With DFT (PBE), we obtain for TaNb2N3 [P-3m1] a density of states within about 0.2 eV of the Fermi level of 0.419 states/eV per atom.

Calculations on In2NSb [P-4m2] with PBE+D3(BJ) (remark: doubtful) yield a density of states within about 0.2 eV of the Fermi level of 0.422 states/eV per atom and a mean Fermi velocity of 5.319 10⁵ m/s.

Calculations on Ni3PtSi4 [Pm] (biaxially strained by -0.5% in the (001) plane) with DFT (PBE) yield a density of states within about 0.2 eV of the Fermi level of 0.271 states/eV per atom.

With SCAN, we obtain for ordered Hf0.5Zr0.5WP2 [Pmm2] (remark: doubtful) a density of states within about 0.2 eV of the Fermi level of 0.128 states/eV per atom.

With DFT (PBE), we obtain for Cd2CuMn [P4/mmm] (in the MnCuZn2 lattice) a density of states within about 0.2 eV of the Fermi level of 0.468 states/eV per atom, a spin polarisation near the Fermi level of -33.52 % and a largest spin moment on one atom of 2.662 μB.

Calculations on La2IrCuSb4 [P-4m2] with DFT (PBE) yield a density of states within about 0.2 eV of the Fermi level of 0.647 states/eV per atom.

Calculations on ordered Mn3Al0.5Ga0.5C [Fm-3m] (+1.6% uniaxial deformation along [111]) with DFT-LDA yield a density of states within about 0.2 eV of the Fermi level of 0.813 states/eV per atom, a spin polarisation near the Fermi level of -31.04 % and a largest spin moment on one atom of 1.205 μB.

Calculations on Zr3CN [R3c] (biaxially strained by +1% in the (0001) plane) with DFT (PBE) yield a density of states within about 0.2 eV of the Fermi level of 0.748 states/eV per atom.

With DFT-LDA, we obtain for AuCu3-type In3Sc [Pm-3m] a density of states within about 0.2 eV of the Fermi level of 0.500 states/eV per atom.

With DFT-LDA, we obtain for hafnium disilicide [P6/mmm] a density of states within about 0.2 eV of the Fermi level of 0.523 states/eV per atom and a mean Fermi velocity of 7.570 10⁵ m/s.

With DFT (PBE), we obtain for hafnium nitride [P6_3/mmc] (-0.8% uniaxial deformation along [0001]) a density of states within about 0.2 eV of the Fermi level of 0.253 states/eV per atom, an energy relative to the unstrained cell of 1.287 meV/atom and a uniaxial stress, positive in tension of -4.106 GPa.

With PW91, we obtain for Ag2LaLi [P4/mmm] a density of states within about 0.2 eV of the Fermi level of 0.669 states/eV per atom, a mean Fermi velocity of 5.154 10⁵ m/s, a shear modulus (Hill average) of 17.81 GPa, a Young's modulus (Hill average) of 47.22 GPa, an elastic constant C11 of 83.91 GPa and an elastic constant C12 of 19.99 GPa.

With DFT-LDA, we obtain for ZnSc2Si [P4/mmm] (at p = 4.5 GPa) a density of states within about 0.2 eV of the Fermi level of 0.611 states/eV per atom and a mean Fermi velocity of 2.873 10⁵ m/s.

Calculations on Pd2LaP2 [I4/mmm] (biaxially strained by +3.6% in the (001) plane) with DFT (PBEsol) yield a density of states within about 0.2 eV of the Fermi level of 0.323 states/eV per atom, an energy relative to the unstrained cell of 21.67 meV/atom and a mean in-plane stress, positive in tension of 5.488 GPa.

With DFT (PBEsol), we obtain for NbHfC2 [R-3m] a density of states within about 0.2 eV of the Fermi level of 0.313 states/eV per atom and a mean Fermi velocity of 6.424 10⁵ m/s.

With DFT-LDA, we obtain for CdPbTe2 [R-3m] (biaxially strained by -1.5% in the (0001) plane) a density of states within about 0.2 eV of the Fermi level of 0.158 states/eV per atom, a mean Fermi velocity of 5.367 10⁵ m/s, an energy relative to the unstrained cell of 3.280 meV/atom and a mean in-plane stress, positive in tension of -1.135 GPa.

With DFT-LDA, we obtain for tetragonal perovskite SRO [I4/mcm] (+2.4% uniaxial deformation along [110]) a density of states within about 0.2 eV of the Fermi level of 0.829 states/eV per atom, a spin polarisation near the Fermi level of -15.77 %, a largest spin moment on one atom of 0.353 μB, an energy relative to the unstrained cell of 2.723 meV/atom and a uniaxial stress, positive in tension of 3.601 GPa. As measured, unstrained SrRuO3 (perovskite, Pnma) has an ordered moment of 1.4 μB (for Ru, neutron diffraction).

Calculations on ordered Ti0.5Zr0.5C [P6_3mc] with r2SCAN meta-GGA (remark: doubtful) yield a density of states within about 0.2 eV of the Fermi level of 0.060 states/eV per atom.

With DFT (PBE), we obtain for Si3Ge2Sn [P3m1] (+2.4% equibiaxial strain in (10-10), other strain components zero) a density of states within about 0.2 eV of the Fermi level of 0.079 states/eV per atom, an energy relative to the unstrained cell of 12.92 meV/atom and a mean in-plane stress, positive in tension of 3.348 GPa.

Calculations on LiPt2Sn [P63/mmc] (+1.5% biaxial strain in the (0001) plane) with SCAN (remark: doubtful) yield a density of states within about 0.2 eV of the Fermi level of 0.378 states/eV per atom.

Calculations on In2PbHfO4 [P-3m1] with DFT (PBEsol) yield a density of states within about 0.2 eV of the Fermi level of 0.268 states/eV per atom.

Calculations on CrTa2N3 [Immm] with DFT-LDA yield a density of states within about 0.2 eV of the Fermi level of 0.634 states/eV per atom, a spin polarisation near the Fermi level of 33.67 % and a largest spin moment on one atom of 2.178 μB.

With DFT (PBE), we obtain for TlCuBa2O5 (Tl-1201) (+3% equibiaxial strain in (001), other strain components zero) (remark: doubtful) a density of states within about 0.2 eV of the Fermi level of 0.767 states/eV per atom and an energy relative to the unstrained cell of 16.23 meV/atom.

With DFT (PBE), we obtain for L12 Ir3Zr (biaxially strained by +1% in the (001) plane) a density of states within about 0.2 eV of the Fermi level of 0.717 states/eV per atom, a mean Fermi velocity of 4.966 10⁵ m/s, an energy relative to the unstrained cell of 3.787 meV/atom and a mean in-plane stress, positive in tension of 3.827 GPa.

With DFT (PBEsol), we obtain for an isolated sheet of PbTiSe2Te2 (in the TiSnSe2Te2 lattice) a density of states within about 0.2 eV of the Fermi level of 0.515 states/eV per atom.

Calculations on a sheet of NiSBr (+6% uniaxial strain along a shortest lattice vector, other dimensions held) with DFT-LDA yield a density of states within about 0.2 eV of the Fermi level of 0.649 states/eV per atom, an energy relative to the unstrained cell of 24.13 meV/atom and a uniaxial stress, positive in tension of 5.138 N/m.

With PBE+D3(BJ), we obtain for BAlSb2 [R3m] (biaxially strained by +1% in the (0001) plane) (remark: doubtful: the average over energy may be far from the value at the Fermi level itself, and can even change the other way) a density of states within about 0.2 eV of the Fermi level of 0.044 states/eV per atom.

Calculations on Sr2SnPbO6 [P4/mmm] with DFT (PBE) (remark: doubtful) yield a density of states within about 0.2 eV of the Fermi level of 0.046 states/eV per atom.

With DFT (PBEsol), we obtain for PtIrGeSi [Pm] (biaxially strained by +3% in the (001) plane) a density of states within about 0.2 eV of the Fermi level of 0.191 states/eV per atom.

With r2SCAN meta-GGA, we obtain for CaF2-type nickel disilicide a density of states within about 0.2 eV of the Fermi level of 0.272 states/eV per atom and a mean Fermi velocity of 6.748 10⁵ m/s.

Calculations on manganese nickel nitride [P4/mmm] with r2SCAN meta-GGA yield a density of states within about 0.2 eV of the Fermi level of 0.759 states/eV per atom, a spin polarisation near the Fermi level of -6.11 % and a largest spin moment on one atom of 3.786 μB.

Calculations on SnSTe [P-6m2] with r2SCAN+rVV10 yield a density of states within about 0.2 eV of the Fermi level of 0.388 states/eV per atom.